1. chalcopyrite CuAlSe2 (space group I-42d, tetragonal), +0.75% uniaxial strain along [110]: r2SCAN energy relative to the unstrained cell 0.323 meV/atom, uniaxial stress, positive in tension 0.631 GPa
2. rhombohedral In6NP4As (space group R3, rhombohedral), -1% biaxial strain in the (0001) plane: PBEsol energy relative to the unstrained cell 2.174 meV/atom, mean in-plane stress, positive in tension -1.484 GPa
3. CsMg4PAs2 (space group P4/mmm), +2% biaxial strain in the (100) plane: vdW-DF3-opt1 energy relative to the unstrained cell 4.406 meV/atom, mean in-plane stress, positive in tension 1.352 GPa
4. gamma-Si3N4 (space group Fd-3m, cubic), +1.6% uniaxial strain along [001]: MS0 energy relative to the unstrained cell 3.106 meV/atom, uniaxial stress, positive in tension 7.235 GPa
5. cubic Na3TeF (space group Pm-3m, cubic), +1.2% uniaxial strain along [111]: r2SCAN energy relative to the unstrained cell 0.506 meV/atom, uniaxial stress, positive in tension 0.661 GPa
6. monoclinic Hg3In3As2PSe3 (space group Cm, monoclinic), +4.5% biaxial strain in the (010) plane: r2SCAN+D3(BJ)-ATM energy relative to the unstrained cell 34.03 meV/atom, mean in-plane stress, positive in tension 4.226 GPa
7. trigonal Hg2Zn4S3Se3 (space group P3m1, trigonal), +1% uniaxial strain along [0001]: vdW-DF3-opt2 energy relative to the unstrained cell 0.515 meV/atom, uniaxial stress, positive in tension 0.867 GPa
8. hexagonal WMo2Se2Te4 (space group P-6m2, hexagonal), -4.5% biaxial strain in the (0001) plane, other dimensions held: r2SCAN+rVV10 energy relative to the unstrained cell 61.92 meV/atom, mean in-plane stress, positive in tension -9.865 GPa